Computed values

With r²SCAN, we obtain for tetragonal GaNaTe2 (P-4m2) a median photon energy hν for optical transitions of 4.654 eV. Calculations on triclinic O5SbSrV (P-1) ((100) biaxial strain, ε = -3%) with GGA-PBEsol yield an electron effective mass of 2.82 m0. Calculations on triclinic Ba7Li2O40P12Pb2 (P-1) with DFT-LDA (remark: doubtful: it includes the strain energy of another functional's geometry) yield a formation enthalpy of -2.85 eV/atom. Calculations on RbSbSeTe (R3m) with PET-OMAD-S (machine-learned potential) yield an atomic volume of 33.2 Å³ per atom. Calculations on CdGa2SiAs4 (I-42m) with r2SCAN-L yield a formation enthalpy of -0.28 eV/atom. With PBEsol+SOC, we obtain for tetragonal GeMnSc (I4/mmm) (remark: doubtful: it includes the strain energy of another functional's geometry) a relative total energy (P-62m phase taken as zero) of 49.18 meV atom⁻¹. Calculations on orthorhombic Cr2Fe (Fmmm) with LDA (VWN) yield a magnetization M of 0.57 μB/atom. With LAK, we obtain for orthorhombic Ag4Be2GeSiTe8 (Amm2) (remark: doubtful: it includes the strain energy of another functional's geometry) a formation enthalpy of -0.11 eV/atom. Calculations on monoclinic Br7STa3 (Cm) with rev-vdW-DF2 yield a median photon energy hν for optical transitions of 4.370 eV. With r²SCAN, we obtain for hexagonal GeRhSc (P-62m) (uniaxial strain ε = +0.8% along [11-20]) an average transverse strain of -0.242 %. Calculations on monoclinic PdSi (C2/m) (lattice parameters set to NiSi values) with r²SCAN yield an average nearest-neighbor distance of 2.289 Å and an average first-shell bond length around the Pd site of 2.452 Å. Calculations on rhombohedral Mg2Pb5Se2Te5 (R3m) ((0001) biaxial strain, ε = +1%) with HSE yield an atomic volume of 30.8 Å³ per atom. With GGA-PBEsol, we obtain for cubic RhRu7 (Fm-3m) a formation enthalpy of 0.10 eV/atom. With r²SCAN, we obtain for orthorhombic CrNi6W (Pmm2) a unit-cell parameter a of 4.125 Å, a b-axis length of 4.994 Å, a c-axis lattice parameter of 4.382 Å, a ρ_calc of 10.82 g/cm3 and an average nearest-neighbor distance of 2.482 Å. With r2SCAN+rVV10, we obtain for Lu2SeO5 (Aem2) (on the lattice of Bi2SeO5) (remark: doubtful) a direction-averaged hole mass mh (harmonic mean) of 2.745 m0. With r²SCAN, we obtain for Sr3PtIn3Sn2 (P-62m) a unit-cell parameter a of 7.819 Å, a c-axis lattice parameter of 4.727 Å, a ρ_calc of 6.898 g/cm3, an average nearest-neighbor distance of 3.059 Å, a shortest bond length from Pt to its first coordination sphere of 2.967 Å and a longest Pt–X distance (X = first-shell neighbor) of 3.160 Å. With RS-DDH, we obtain for monoclinic C2H9N4O4As (Cc) (lattice parameters set to C2H9N4O4P values) a computed bandgap of 8.30 eV. Calculations on rhombohedral CuIn4Ni2 (R-3m) with r²SCAN yield an average nearest-neighbor distance of 2.552 Å, a unit-cell parameter a of 4.209 Å and an average first-shell bond length around the In site of 2.844 Å. Calculations on rhombohedral C4Hf2SiZr (R3m) with GGA-PBEsol yield an atomic volume of 11.4 Å³ per atom. With HSE, we obtain for orthorhombic CaCl8MgSr2 (Cmmm) an energy relative to the Immm ordering of -2.568 meV atom⁻¹. With DD-r2SCANH, we obtain for tetragonal Hg2Mg3Se5 (I-4m2) ((001) biaxial strain, ε = +1.5%) a computed minimum direct energy gap of 1.621 eV. With PBEsol+SOC, we obtain for MgLi2SnSe4 (I-4) an electron effective mass of 0.27 m0. Calculations on Fe4Ni2GaSn (P-4m2) with PBEsol+DMFT yield a largest paramagnetic-state d-shell local moment at long times of 2.427 μB and a largest instantaneous d-shell moment m_inst of 2.662 μB. With PBE0, we obtain for trigonal Cd8SSe7 (P3m1) a computed minimum direct energy gap of 2.219 eV. Calculations on tetragonal CoCu6Pt (P4/mmm) ((001) biaxial strain, ε = +0.8%) with GGA-PBEsol yield a magnetization M of 0.17 μB/atom. Calculations on tetragonal B2FeW2 (P4/mbm) with r²SCAN yield a computed bandgap of 0.00 eV. Calculations on tetragonal ORbS2V2 (P4/mmm) (lattice parameters set to CsV2S2O values) with HSE yield a computed bandgap of 0.00 eV. Calculations on monoclinic C8H2Br4O4 (C2/m) with HSEsol yield a computed minimum direct energy gap of 4.306 eV. Calculations on orthorhombic BiSbSc8Te6 (Fmm2) (uniaxial strain ε = -2% along [010]) with GGA-PBEsol yield a density of states within about 0.4 eV of the Fermi energy of 0.626 states/eV per atom, a strain energy of 1.681 meV atom⁻¹ and a longitudinal stress in uniaxial tension (+) or compression (−) of -1.248 GPa. Calculations on hexagonal F6K2Li (P-62m) with GGA-PBEsol yield an atomic volume of 13.9 Å³ per atom. Calculations on La2YAlO6 (I4/m) with r²SCAN yield a computed minimum direct energy gap of 3.903 eV. Calculations on orthorhombic GeIr (Pnma) (+5.4% shear deformation between [100] and [001]) with vdW-DF2 yield a density of states within about 0.2 eV of the Fermi energy of 0.497 states/eV per atom, a strain energy of 8.766 meV atom⁻¹ and a shear stress component of 2.920 GPa.